[r2SCAN] SnGe5 (space group Cm, No. 8) (remark: doubtful: the cell may not be fully relaxed): longest distance from Ge to its first shell of neighbours = 2.632 Å
[PET-OMAD-S (machine-learned potential)] MgTi2O4 (space group Fd-3m, No. 227), +2.4% strain applied along the [111] axis: energy relative to the unstrained cell = 2.316 meV/atom, uniaxial stress, positive in tension = 3.774 GPa
[r2SCAN] Rb3K2CuAsP (space group R-3m), R-3m order with 100% unlike pairs: energy of formation = -0.41 eV/atom
[r2SCAN] Nb2PtPd3 (space group Pmm2, No. 25): energy of formation = -0.54 eV/atom
[LDA] Au5Bi (space group P2/m, No. 10): density of states within about 0.2 eV of the Fermi level = 0.302 states/eV per atom
[PBEsol] Ba2SrAl2SnS9 (space group P-3m1, No. 164): energy of formation = -1.15 eV/atom
[PBEsol] corundum-type In2S3, -0.75% strain applied along the [0001] axis: mean electron mass = 0.07 m_e
[MACE-MPA-0 (machine-learned potential)] CuAgAs2O4 (space group P1, No. 1): energy of formation = -0.90 eV/atom
[rev-vdW-DF2] HfMoSnS6 (space group Cm, No. 8): energy of formation = -0.92 eV/atom
[PBEsol] LaY3Si4 (space group Amm2), Amm2 order with 50% unlike pairs: volume = 22.1 Å³/atom
[HSE06+BSE] Rb2SCl4Br2 (space group I4/mmm, No. 139): binding energy of the lowest direct exciton = 1.322 eV, energy of the lowest bright exciton = 2.152 eV
[r2SCAN] IrCo3Pt (space group R3m, No. 160): net moment = 1.33 μB/atom
[PBEsol] Sc3Ga2Al2N7 (space group R3m), +1.2% uniaxial strain along [11-20] (remark: doubtful: the result may have an error that comes from the set-up or the analysis): mean electron mass = 0.38 m_e
[SevenNet-0 (machine-learned potential)] Fe2Ni3Cu (space group P4/mmm), -0.75% biaxial strain in the (110) plane: energy relative to the unstrained cell = 0.486 meV/atom, mean in-plane stress, positive in tension = -0.891 GPa
[rVV10] C6H9N3S2 (space group P21, No. 4), -3% (001) biaxial strain (remark: doubtful): hole mass (harmonic mean over directions) = 4.154 m_e
[PBEsol] Rb2InBiBr6 (space group Fm-3m, No. 225) (remark: doubtful: the gap is so narrow that the bands may be inverted): mean electron mass = 0.06 m_e